Simulation summary

At the rev-vdW-DF2 level, the band of the antisymmetric deformation of CH3 bonded to C (mixed with the scissor of CH2 bonded to two C; 2 modes per cell) at the reacting site after the step O-H* + O-Si(nPr)Cl2* → (O)2Si(nPr)Cl* + HCl (earlier: Si(nPr)Cl3 binds at O-H and loses Cl as HCl) on amorphous SiO2 with 4.1 OH per nm² (1.5 nm² cell) (remark: not checked against measurements; one small patch, and a learned potential made the glass; the product may have lower forms) shows a per-cell infrared absorption intensity for light polarized normal to the surface of 2.9 km/mol.
According to HSE06 ΔSCF on r²SCAN+rVV10 geometries, a C atom (in C3H8O2Ti; bonded to 3 H and C; one of 2 alike) of the adsorbed product of the step (O)2Ti(OiPr)2* + H2O → (O)2Ti(OH)(OiPr)* + iPrOH (earlier: Ti(OiPr)4 binds at O-H and loses OiPr as iPrOH, then the grafted group loses OiPr as iPrOH to another O-H) on hydroxyl-covered anatase TiO2(001) with a terminal OH density of 4.7 × 10¹⁴ cm⁻² (surface coverage 0.78 nm⁻²) (remark: not checked against measurements; the real surface's full reconstruction is left out; the product may have lower forms) has a core-level C 1s binding-energy shift (relative to C bonded to 3 H and C in gaseous Ti(OiPr)4) of -0.33 eV.
According to r2SCAN, Si on Y's site next to interstitial H in cubic Y2O3 (space group Ia-3) (charge 0, C3 symmetry, atom: the defect's H, with 1 Si as neighbours) (remark: the structure may be metastable in r2SCAN) has a single-atom spring constant k_max along the stiffest direction with all other atoms clamped of 19.7 eV/Å², an intermediate principal value of the onsite force-constant tensor Φii (all other atoms clamped) of 2.98 eV/Å², a lowest eigenvalue of the single-atom Hessian (all other atoms frozen) of 2.94 eV/Å² and a H − D isotopic difference in harmonic zero-point vibrational energy (ZPVE) of 73 meV.
According to r²SCAN with semicore states, an O atom (bonded to 3 Ga at 1.86 to 2.02 Å) (the higher in coupling of 2 such) in Ga2O3 in the amorphous state (defect-free, melt-quenched sample 6) (remark: such values missed their lab check; a learned potential made the glass) has a C_Q (e²qQ/h) of ¹⁷O of 5.93 MHz.
At the LAK on r²SCAN geometries level, an In atom (neighbours O at 2.10, 2.10, 2.11, 2.16 and 2.45 Å; nearest metal In at 3.09 Å; 4.9 Å from the defect) at an O vacancy holding one H (charge 0; as H on metal; the missing O was bonded to 1 Ga and 2 Zn; nearest metals Zn at 1.6 Å, Zn at 2.0 Å, Ga at 2.3 Å, In at 3.1 Å and Ga at 3.4 Å) in amorphous In-Ga-Zn oxide (In:Ga:Zn = 5:1:3) (remark: a learned potential made the glass; it may ionize in a larger cell; this form is never the stable one in HSE06) shows an integrated s spin density within the atom's PAW sphere of 0.005 electrons, a p-electron spin moment of the atom within its PAW sphere of 0.003 electrons and a d contribution to the atomic spin moment inside the PAW sphere of 0.004 electrons.
At the PBEsol ΔSCF on r²SCAN geometries level, a S substitutional adjacent to an O substitutional in diamond (C) (charge +2, atom: O with 3 C at 1.52 Å, part of the defect) (remark: such values missed their lab check; one k-point can split like atoms by about 0.3 eV) shows an O 1s BE shift referenced to the O_i defect with charge 0 of 3.56 eV.
According to HSE06 on r²SCAN+rVV10 geometries, polar orthorhombic (Pca21) HfO2 with Gd on 6.25% of the cation sites and compensating vacancies on 1.56% of the O sites ((001) film at +1% biaxial strain, one quasi-random Hf30Gd2O63 cell, uniform polarization reversal through the tetragonal structure) (remark: the tetragonal structure is no minimum here, so the path may pass by others; 4f levels left out) has a calculated energy band gap (at the transition state) of 5.24 eV.
According to LAK on r²SCAN geometries, an O atom (bonded to 2 Ga and 1 Zn; 3.70 Å from the defect) at interstitial H (charge -1; as a hydroxyl; nearest metals Ga at 2.4 Å, Zn at 2.4 Å, Zn at 2.5 Å, Ga at 3.0 Å and Ga at 3.4 Å) in amorphous GaZnO_x (Ga/Zn = 2/1) (remark: such values missed their lab check; a learned potential made the glass; metals trap two of the electrons; includes a lasting rearrangement of the glass) has a C_Q (e²qQ/h) of ¹⁷O of 4.09 MHz.
According to r2SCAN, the Cu_Ru-C_i pair in Ru (space group P63/mmc) (96-site supercell, pair separation 4.48 Å, 1 common host neighbor, C coordinated by 6 Ru) has an excess relaxation volume of the pair over the two separated defects combined of -0.2 Å^3, a maximum host-atom displacement of 0.12 angstrom, a Cu Bader charge of 0.06 e, a d_min(Cu-Ru) of 2.58 angstrom, a displacement of Cu from the ideal lattice site of 0.05 angstrom and a C Bader charge of -0.83 e.
At the r2SCAN level, an extra Pt atom in amorphous Ta50C25N25 (relaxed from the largest voids, mean over sites) (remark: a learned potential made the glass) shows a q_Bader(Pt) at the lowest-barrier saddle point of -0.72 e, a V_Bader(Pt) at the lowest-barrier saddle point of 20.1 Å^3, a magnetic moment on Pt at the transition state for the lowest-energy-barrier hop of 0 Bohr magnetons and a NN distance of Pt (saddle point, lowest-barrier hop) of 2.12 angstrom.
According to r²SCAN ΔSCF, a Zn atom (neighbours O at 1.88, 1.93, 2.07 and 2.08 Å; nearest metal Ga at 2.85 Å; 2.22 Å from the defect) at an O vacancy (charge +2; the missing O was bonded to 1 In, 2 Ga and 1 Zn; nearest metals Ga at 1.9 Å, Zn at 2.2 Å, In at 2.3 Å, Ga at 2.4 Å and Ga at 3.5 Å) in amorphous 1:4:1 indium-gallium-zinc oxide (remark: not checked against measurements; a learned potential made the glass; includes a lasting rearrangement of the glass; without the cell's charged background, about 0.2 eV higher per unit of positive charge) has a Zn 2p BE shift vs. mean Zn BE of the defect-free film of 0.15 eV.
At the r2SCAN level, a Zn atom (bonded to 4 O; 3.94 Å from the defect) at an O vacancy with one H 3.8 Å away (charge -1; as H on metal; the missing O was bonded to 3 In and 1 Zn; the metals nearest to the vacant site are Zn at 1.8 Å, In at 1.8 Å, In at 2.2 Å, Zn at 2.9 Å and In at 3.2 Å) in amorphous InZnO_x (In/Zn = 2/1) (remark: such values missed their lab check; a learned potential made the glass; it may ionize in a larger cell; metals trap two of the electrons, and in HSE06 such forms are almost never as stable as charge +1) shows a ⁶⁷Zn quadrupolar coupling constant C_Q of -15.3 MHz and an electric field gradient asymmetry parameter of 0.55.